one calcium atom on a suspended hexagonal BN single layer with a four-atom nanopore centred on a missing N site, its three neighbours also missing, in its adsorbed configuration
functional: r²SCAN+rVV10
net Bader charge of Ca: 1.63 e
Hirshfeld spin moment of Ca: 0.04 Bohr magnetons
total magnetic moment: 4 Bohr magnetons
shortest Ca-N distance: 2.51 Å
shortest Ca-B distance: 2.85 Å

hexagonal AlN (aluminium nitride) (P63mc, no. 186), Ca solute atom at an Al lattice site near the I1 SF on (0001), charge state -1
functional: r²SCAN
Bader charge on Ca at the site closest to the fault plane: 1.41 e
distance between calcium and its closest atom, for Ca on the site nearest the fault plane: 2.192 Å
QTAIM charge of Ca at a site remote from the fault: 1.41 e
Ca nearest-neighbour distance far from the fault plane: 2.19 Å

interstitial Ca in amorphous Si4O5N2, charge state +2, averaged over the lowest-energy site in each cell
functional: r²SCAN
remark: a learned potential made the glass
net Bader charge of Ca: 1.68 e
total magnetic moment: 0 Bohr magnetons

Ca atom inserted into amorphous SiBCN containing 8% H, charge state +2, averaged over the lowest-energy site in each cell
functional: r²SCAN
remark: the glass is a bond-switching model; the guest binds to a flaw of the glass in some cells
net Bader charge of Ca: 1.52 e
total magnetic moment: 0 Bohr magnetons

cubic GaP (gallium(III) phosphide) (F-43m, no. 216), Ca_Ga at the (111) CTB, twinned by rotation, not reflection, net charge -1
functional: r²SCAN (VASP)
Bader charge on Ca at the site closest to the fault plane: 1.4 e
d_min(Ca–P) at the site closest to the fault plane: 2.661 Å
off-site shift Δr(Ca) at the site closest to the fault: 0.06 Å
QTAIM charge of Ca at a site remote from the fault: 1.4 e
smallest calcium–phosphorus separation well away from the fault: 2.659 Å
off-center displacement of Ca far from the fault: 0.04 Å

an extra Ca atom in amorphous Al2O3, charge +2, mean over cells' lowest sites
functional: r²SCAN
remark: a learned potential made the glass
net Bader charge of Ca: 1.60 e
total magnetic moment: 0 Bohr magnetons

an extra Ca atom in amorphous InGaZnO4, charge +2, mean over cells
functional: r²SCAN
remark: a learned potential made the glass
Bader charge on the calcium (Ca) atom at the migration transition state: 1.53 e
M_tot at the migration TS: 0 Bohr magnetons
d_min(Ca–X), X = any atom, migration saddle point: 2.12 Å
host strain energy at the saddle point of the hop: 3.62 eV

one Ca atom on free-standing pristine monolayer 1T-HfSe2, where it lands
functional: r²SCAN+rVV10
net Bader charge of Ca: 1.49 e
shortest Ca-Se distance: 2.69 Å

cubic Al (aluminium) (Fm-3m, no. 225), decohesion at a (111) layer of calcium atoms substituting for aluminum, 3.63 Ca atoms/nm² (1 per 4 primitive in-plane cells), charge-neutral supercell, cleavage plane between atomic layers 2.30 Å apart, Ca in the crystal prior to cleavage
functional: r²SCAN
Ca Bader charge: 1.02 e
minimum Ca-Al distance: 2.82 Å
sheet-normal dilatation: 0.28 Å

extra calcium atom in CH2-bridged organosilicate glass (SiCOH) with a CH2 bridge fraction of 0.25, charge state +1, averaged over the lowest-energy site in each cell
functional: r²SCAN
remark: the glass is a bond-switching model
net Bader charge of Ca: 1.18 e
total magnetic moment: 1 Bohr magnetons

hexagonal Ru (ruthenium metal) (P63/mmc, no. 194), Ca_Ru at the (10-11) CTB
functional: r²SCAN
net Bader charge on Ca at the tighter of the fault-plane sites: 1.10 e
Ca nearest-neighbour distance at the tighter fault-plane site: 2.637 Å
QTAIM charge of Ca at a site remote from the fault: 1.14 e
Ca nearest-neighbour distance far from the fault plane: 2.738 Å
V_rel (far from the fault): 8.1 Å^3

GaN (P63mc), Ca on Ga's site at the I1 stacking fault on (0001), charge -1
functional: r²SCAN
Bader charge on Ca at the site closest to the fault plane: 1.44 e
distance between calcium and its closest atom, for Ca on the site nearest the fault plane: 2.215 Å
QTAIM charge of Ca at a site remote from the fault: 1.44 e
Ca nearest-neighbour distance far from the fault plane: 2.215 Å

interstitial Ca atom in hydrogenated amorphous carbon (a-C:H) containing 36 at.% H, charge state 0, averaged over the lowest-energy site in each cell
functional: r²SCAN
remark: the glass is a bond-switching model; charge or spin leaves the guest in some cells; an electronic state is unsure
net Bader charge of Ca: 1.40 e
total magnetic moment: 0 Bohr magnetons

Ca interstitial in hydrogenated amorphous silicon nitride (a-SiN:H, 20 at.% H), charge state 0, averaged over the lowest-energy site in each cell
functional: r²SCAN
remark: the glass is a bond-switching model; the guest binds to a flaw of the glass in some cells
net Bader charge of Ca: 1.58 e
total magnetic moment: 0 Bohr magnetons

one Ca interstitial in organosilicate glass (SiCOH) with one CH3 per Si, charge state 0, averaged over the lowest-energy site in each cell
functional: r²SCAN
remark: the glass is a bond-switching model
net Bader charge of Ca: 1.63 e
total magnetic moment: 0 Bohr magnetons

cubic Cu (copper) (Fm-3m, no. 225), Ca substituting for Cu at an extrinsic stacking fault (ESF) on (111)
functional: r²SCAN
Bader charge on Ca at the site closest to the fault plane: 1.19 e
distance between calcium and its closest atom, for Ca on the site nearest the fault plane: 2.645 Å
QTAIM charge of Ca at a site remote from the fault: 1.20 e
Ca nearest-neighbour distance far from the fault plane: 2.645 Å
V_rel (far from the fault): 14.4 Å^3

cubic GaAs (gallium(III) arsenide) (F-43m, no. 216), Ca substituting for Ga at an extrinsic stacking fault (ESF) on (111), charge state -1
functional: r²SCAN (VASP)
Bader charge on Ca at the site closest to the fault plane: 1.4 e
d_min(Ca–As) at the site closest to the fault plane: 2.735 Å
off-site shift Δr(Ca) at the site closest to the fault: 0.16 Å
QTAIM charge of Ca at a site remote from the fault: 1.4 e
smallest calcium–arsenic separation well away from the fault: 2.729 Å
off-center displacement of Ca far from the fault: 0.04 Å

an extra Ca atom in amorphous SiO2, charge +2, mean over cells
functional: r²SCAN
remark: a learned potential made the glass
QTAIM charge of Ca at the start of migration: 1.72 e
total magnetization at the starting point of the migration path: 0 Bohr magnetons
shortest interatomic distance to Ca in the initial state of migration: 2.41 Å
initial-state strain energy of the glass matrix for migration: 1.40 eV

ZnO (P63mc), Ca on Zn's site at the inversion domain boundary of the type IDB* on (10-10), charge 0
functional: r²SCAN
Bader charge on Ca at the site closest to the fault plane: 1.54 e
distance between calcium and its closest atom, for Ca on the site nearest the fault plane: 2.175 Å
QTAIM charge of Ca at a site remote from the fault: 1.54 e
Ca nearest-neighbour distance far from the fault plane: 2.18 Å
V_rel (far from the fault): 8.8 Å^3

ZnTe (F-43m), Ca on Zn's site at the intrinsic stacking fault on (111), charge 0
functional: r²SCAN
Bader charge on Ca at the site closest to the fault plane: 1.45 e
distance between calcium and its closest atom, for Ca on the site nearest the fault plane: 2.962 Å
QTAIM charge of Ca at a site remote from the fault: 1.45 e
Ca nearest-neighbour distance far from the fault plane: 2.957 Å
V_rel (far from the fault): 27.1 Å^3